Calculated properties

compound & system & functional & remark & result \\
\hline
Si(111):H & reaction SnH4(g) + H* → SnH3* + H2(g) (exchange with a surface group; the molecule's Sn atom gives one of its own H atoms to the leaving group, and takes the surface's) at a surface Si atom, lateral cell size 1.15 nm² & HSE06-D3(BJ)//r²SCAN+rVV10 with a CCSD(T) cluster correction & not checked against measurements & energy barrier relative to the adsorbed reactants 2.13 eV; relative energy of the TS (separated reactants = 0) 1.91 eV; transition-state energy relative to the adsorbed products 2.47 eV; largest energy rise from any state to any later state along the reaction coordinate, including product desorption 2.13 eV \\
H-terminated Ge(100)-(2×1) (one H per dimer atom) & etch step (*Ge)2(*GeH)GeBr + H2O(g) → (*Ge)2GeBr(OH) + *GeH2 (H2O breaking the Ge-Ge dimer bond), 1.28 nm² slab model & HSE06-D3(BJ)//r²SCAN+rVV10 with a ωB97M-V cluster correction & r2SCAN+rVV10 missed its lab check on barriers & activation barrier relative to the adsorbed reactants 1.43 eV; relative TS energy (separated reactants = 0) 1.18 eV; E$_{a}$,rev 1.25 eV; overall reaction barrier, taken as the greatest climb from any state to one after it 1.43 eV \\
bare rutile TiO2(110) & ligand transfer O* + Hhfac → O-H* + hfac*, which hands hfac to a top Ti atom (originally bonded to 5 O), 1.15 nm² cell & ωB97M-V//r²SCAN+rVV10 & not checked against measurements; sensitive to the slab's thickness & activation barrier relative to the adsorbed state 0.27 eV; transition-state energy vs. reactants at infinite separation -1.12 eV; reverse reaction barrier 0.29 eV; overall activation barrier (maximum energy increase from any state to a subsequent one) 0.27 eV \\
α-cristobalite SiO$_{2}$(101) with 4.9 single Si-OH groups per nm² & reaction O-Ni(acac)* + HCOOH → O-Ni(O2CH)* + Hacac (co-reactant's ligand exchange; following O-H* + Ni(acac)2 → O-Ni(acac)* + Hacac; the grafted Ni is bonded to one O and one OH of the surface), lateral cell area of 1.63 nm² & RPBE//r²SCAN+rVV10 & r2SCAN+rVV10 missed its lab check on barriers & activation barrier relative to the adsorbed state 1.18 eV; saddle-point energy relative to the separated reactants 0.71 eV; barrier for the back reaction of the adsorbed products 0.09 eV; overall barrier height, largest energy difference between any state and a later, higher one, counting desorption 1.18 eV \\
(001) SnF$_{4}$ & ligand transfer F* + Sn(acac)2 → acac* + SnF(acac), which hands acac to a top Sn atom (originally bonded to 6 F), A = 1.65 nm² per surface cell & ωB97M-V//r²SCAN+rVV10 & r2SCAN+rVV10 missed its lab check on barriers; a higher saddle may lie on the way; the saddle covers only a later part of the step & activation energy from the initial state 0.16 eV; transition-state energy vs. reactants at infinite separation -1.64 eV; maximum energy climb along the path through desorption, from any state to a later one 0.97 eV \\
vitreous Zr$_{2}$Al$_{2}$O$_{7}$ & reaction Zr-O + NH3 → Zr-NH2 + H-O of one molecule with one Zr-O bond, at the bond giving the lowest saddle point located & rev-vdW-DF2 on r²SCAN+rVV10 geometries & barely checked against measurements; a learned potential made the glass; probably about 0.2 eV too low, to judge by coupled cluster on molecules; the search is unsure in glasses with a metal; the attacked bond doesn't fully break & activation energy relative to the molecule's lowest-energy state next to the bond 1.27 eV \\
hydroxylated cubic bixbyite Y$_{2}$O$_{3}$(111) with 3.1 bridging OH groups per nm² & reaction O-H* + WF6 → O-WF5* + HF (first ligand exchange), lateral cell area of 1.94 nm² & r²SCAN+rVV10 & this method missed its lab check on barriers; a higher saddle may lie on the way; a more strongly bound state lies off this path; other bonds change too & activation barrier relative to the adsorbed state 1.58 eV \\
hydrogen-free silicon oxycarbide glass with 9 atomic percent carbon (simulated as Si$_{42}$C$_{10}$O$_{64}$) & reaction Si-O + HBr → Si-Br + H-O of one molecule with one Si-O bond, at the bond giving the lowest saddle point located & r²SCAN on r²SCAN+rVV10 geometries & barely checked against measurements; the glass is a bond-switching model; probably about 0.2 eV too low, to judge by coupled cluster on molecules & activation energy relative to the molecule's lowest-energy state next to the bond 0.51 eV \\
H-covered AlN(0001) & reaction N2H4(g) + H* → N2H3* + H2(g) (exchange with a surface group; the molecule's H atom bonds to the surface group's H atom, and the rest of the molecule stays on the surface) at a surface Al atom, H on three top atoms in four, 1.00 nm² cell & r²SCAN+rVV10 & not checked against measurements & energy barrier relative to the adsorbed reactants 0.54 eV; relative energy of the TS (separated reactants = 0) -3.04 eV \\
clean InAs(001)-β2(2×4) & reaction Zn(C2H5)2(g) → ZnC2H5* + C2H5* (dissociative adsorption; ZnC2H5 goes to the As atom and C2H5 to the In atom) at a threefold atom at the trench's edge and the dimer atom that it bears (bare In and bare As), 2.96 nm² cell & rev-vdW-DF2//r²SCAN+rVV10 & r2SCAN+rVV10 missed its lab check on barriers & activation barrier relative to the adsorbed state 0.42 eV; saddle-point energy relative to the separated reactants -0.37 eV; E$_{a}$,rev 0.59 eV; effective energy barrier (largest climb from any state to any later state on the path) 0.42 eV \\
Ir(111) with 1.0 Cl per nm² on its terrace & etch step *IrCl2 + *Cl → IrCl3(g) (the Ir is an adatom, and takes Cl from the terrace), 1.02 nm² cell & RPBE//r²SCAN+rVV10 & not checked against measurements; a lower path may exist; a structure isn't fully relaxed; other bonds change too & forward activation energy 0.53 eV; E$_{TS}$ − E$_{products}$(ads) 0.10 eV \\
otherwise H-covered diamond(001)-2×1 & reaction H(g) + SiH2Cl* → SiH2* + HCl(g) (abstraction by a radical) at a surface C atom, a neighbouring C bears H, 1.01 nm² cell & rev-vdW-DF2//r²SCAN+rVV10 & r2SCAN+rVV10 missed its lab check on barriers & activation barrier relative to the adsorbed state 0.42 eV; saddle-point energy relative to the separated reactants 0.32 eV; barrier for the back reaction of the adsorbed products 0.34 eV; overall barrier height, largest energy difference between any state and a later, higher one, counting desorption 0.42 eV \\
(0001) LaF$_{3}$ & ligand transfer F* + CF3COOH → CF3COO* + HF, which hands CF3COO to a top La atom (originally bonded to 9 F), A = 1.33 nm² per surface cell & RPBE//r²SCAN+rVV10 & r2SCAN+rVV10 missed its lab check on barriers; a lower path may exist; the barrier may be largely the molecule's release from another site; the saddle covers only part of the step; the saddle may be that of another motion & activation barrier relative to the adsorbed state 0.57 eV; transition-state energy vs. reactants at infinite separation 0.54 eV; E$_{TS}$ − E$_{products}$(ads) 0.37 eV; maximum energy climb along the path through desorption, from any state to a later one 0.57 eV \\
hydroxylated hexagonal La$_{2}$O$_{3}$(0001) surface with 10.0 OH/nm² & reaction O-H* + Si2Cl6 → O-Si(SiCl3)Cl2* + HCl (first ligand exchange; SiCl3 = trichlorosilyl), lateral cell area of 1.20 nm² & r²SCAN+rVV10 & this method missed its lab check on barriers; a higher saddle may lie on the way; a lower path may exist; the products lie above the transition state; the saddle covers only part of the step; the saddle may be that of another motion & activation energy referenced to an intermediate 0.06 eV; saddle-point energy relative to the separated reactants -2.59 eV \\
GaN(0001), with OH on three in four of the top Ga atoms and H$_{2}$O on the rest & reaction O-H* + AlMe3 → O-AlMe2* + CH4 (first ligand exchange), lateral cell area of 1.05 nm² & RPBE//r²SCAN+rVV10 & r2SCAN+rVV10 missed its lab check on barriers; other bonds change too; the polar slab has an unscreened field & activation barrier relative to the adsorbed state 0.38 eV \\
vitreous Ga$_{2}$O$_{3}$ & reaction Ga-O + NH3 → Ga-NH2 + H-O of one molecule with one Ga-O bond, one representative bond, d(Ga–O) = 1.84 Å, forming ∠Ga–O–Ga = 114° and 114°, attacked Ga bound to 4 O, leaving O to 3 Ga & r²SCAN+rVV10 & barely checked against measurements; a learned potential made the glass; other bonds change too; probably about 0.2 eV too low, to judge by coupled cluster on molecules; the search is unsure in glasses with a metal; includes the molecule's move from another atom, where it may react more easily; the attacked bond doesn't fully break & activation energy relative to the molecule's lowest-energy state next to the bond 2.20 eV \\
β phase of the c(4×4) reconstruction of clean AlAs(001) & reaction In(CH3)3(g) → In(CH3)2* + CH3* (dissociative adsorption) at the two atoms of one dimer (bare As and bare As), dimer in the middle of its block, 1.28 nm² surface cell & HSE06-D3(BJ)//r²SCAN+rVV10 & r2SCAN+rVV10 missed its lab check on barriers; other bonds change too; the saddle covers only part of the step & energy barrier relative to the adsorbed reactants 1.02 eV; relative energy of the TS (separated reactants = 0) 0.26 eV \\
MgF2(110) & ligand transfer F* + AlCl(CH3)2 → Cl* + AlF(CH3)2, which hands Cl to a top Mg atom (originally bonded to 5 F), 1.58 nm² cell & HSE06-D3(BJ)//r²SCAN+rVV10 & r2SCAN+rVV10 missed its lab check on barriers; no saddle was found; the ligand ends on another atom & activation barrier relative to the adsorbed state 2.07 eV \\
amorphous Al$_{2}$O$_{3}$ film surface carrying 7.2 fluorine atoms per nm² & ligand transfer F* + GeCl4 → Cl* + GeFCl3, which hands Cl to a top Al atom (originally bonded to 2 O and 2 F), A = 1.11 nm² per surface cell & ωB97M-V//r²SCAN+rVV10 & r2SCAN+rVV10 missed its lab check on barriers; a lower path may exist; one patch of a glass that a learned potential made; the surface is metastable, as it has a lower form & activation barrier relative to the adsorbed state 0.90 eV; transition-state energy vs. reactants at infinite separation 0.27 eV; E$_{TS}$ − E$_{products}$(ads) 0.35 eV; maximum energy climb along the path through desorption, from any state to a later one 0.94 eV \\
dimer-reconstructed (100) face of Si$_{0.5}$Ge$_{0.5}$ with OH bound to each dimer's silicon atom and H to its germanium partner, alternating sides along the row & etch step (*Ge)2(*GeH)Si(OH) + H2O(g) + H2O(g) → (*Ge)(*GeH)Si(OH)2 + *GeH + H2O(g) (H2O breaking the Si-Ge back bond, with a second H2O as the proton's relay), fourfold-coordinated Si, initially 1.66 Å from O and 2.39/2.39/2.46 Å from its Ge neighbors, 2.39 Å bond dissociates, 1.22 nm² simulation cell & rev-vdW-DF2//r²SCAN+rVV10 & r2SCAN+rVV10 missed its lab check on barriers; one random arrangement of the alloy & activation barrier relative to the adsorbed reactants 1.51 eV; relative TS energy (separated reactants = 0) 0.24 eV; transition-state energy relative to the adsorbed products 1.06 eV \\
otherwise adsorbate-free InN(10$\bar{1}$0) surface & reaction GaCl3(g) + NH2* → NH(GaCl2)* + HCl(g) (exchange with a surface group; the two bonds swap partners) at a surface In atom, H bonded to a neighbouring N, A = 1.61 nm² per cell & RPBE//r²SCAN+rVV10 & not checked against measurements; a lower path may exist; no saddle was found; the surface rearranged as it relaxed & activation barrier relative to the adsorbed state 2.96 eV \\
In$_{2}$O$_{3}$ (bixbyite), (111) surface, no adsorbates & ligand transfer O* + COF2 → O-COF* + F*, which hands F to a top In atom (originally bonded to 5 O), A = 1.78 nm² per surface cell & rev-vdW-DF2//r²SCAN+rVV10 & not checked against measurements; a barrierless path may exist; a higher saddle may lie on the way; the saddle covers only a later part of the step & activation barrier relative to the adsorbed state 0.04 eV; transition-state energy vs. reactants at infinite separation -0.99 eV \\
a-Si:H with 10 at.% H (H$_{12}$Si$_{108}$ model) & reaction Si-Si + H2S → Si-SH + H-Si of one molecule with one Si-Si bond, arithmetic mean across 3 typical bonds & r²SCAN+rVV10 & barely checked against measurements; a learned potential made the glass; probably about 0.2 eV too low, to judge by coupled cluster on molecules; many such bonds gave no path; at some sites the attacked bond doesn't fully break; at some sites it includes the molecule's move from another atom, where it may react more easily & activation energy relative to the molecule's lowest-energy state next to the bond 1.04 eV \\
bare TiO$_{2}$-terminated tetragonal SrTiO$_{3}$(001) & etch step *TiCl + HCl(g) → *TiCl-Cl + H (on 1 O) (HCl splitting its H-Cl bond; once the site has reacted with 1 HCl), A = 1.21 nm² per surface cell & HSE06-D3(BJ)//r²SCAN+rVV10 & not checked against measurements; a higher saddle may lie on the way; the saddle covers only a later part of the step; the saddle may be that of another motion & activation barrier relative to the adsorbed state 0.46 eV; transition-state energy vs. reactants at infinite separation -0.47 eV \\